First-principles data

non-crystalline InGaZnO4 formed by cooling at 3 kelvin per picosecond, O atom (bonded to 2 In and 1 Ga; to 2 In, 1 Ga and 1 Zn without the defect; 2.88 Å from the defect) at an O vacancy holding two H (charge +2; as one H on metal and a hydroxyl; the missing O was bonded to 2 In and 1 Ga; nearest metals Ga at 1.9 Å, In at 2.0 Å, In at 2.3 Å, Ga at 3.3 Å and Zn at 3.6 Å) by LAK on r2SCAN geometries (remark: such values missed their lab check; a learned potential made the glass) → quadrupole coupling C_Q of ¹⁷O 3.35 MHz